PBE0-D3(BJ) predicts that gaseous PBr2 has a P-Br distance (centre to ligand) of 2.199 Å, an intrinsic atomic orbital charge on the central P of 0.27 e and a Bader charge on the central P of 0.72 e. ωB97X-D3(BJ) predicts that gaseous PBr2⁺ (singlet, cation of: phosphorus dibromide) has a P-Br distance (center to ligand) of 2.093 Å and a Br-P-Br angle of 106 degrees.